Calculations on the reaction H(g) + Cl* → HCl(g) (abstraction by a radical) at a surface Ge atom on chlorine-covered germanium (111) surface (1.25 nm² surface cell) with HSE06-D3(BJ)//r²SCAN+rVV10 with a CCSD(T) cluster correction (remark: r2SCAN+rVV10 missed its lab check on barriers) yield an E_a from the adsorbed state of 0.21 eV, a TS energy vs. separated reactants of 0.20 eV, a reverse barrier from the adsorbed products of 1.29 eV and an overall barrier height, largest energy difference between any state and a later, higher one, counting desorption of 0.21 eV.

Calculations on an Al-on-Pd antisite (Al_Pd) in trigonal Al₃Pd₂ (P3̄m1, no. 164) with r²SCAN + dilute-defect thermodynamics with r²SCAN vibrations (remark: not checked against measurements) yield a log₁₀ of the thermal-equilibrium defect concentration per lattice site at 400 °C at exact stoichiometry of -4.4, a base-10 logarithm of the equilibrium number of defects per lattice site at 400 °C in off-stoichiometric material with 0.2 at.% excess aluminum of -2.7 and a base-10 logarithm of the equilibrium number of defects per lattice site at 400 °C in off-stoichiometric material with 0.2 at.% excess palladium of -6.8.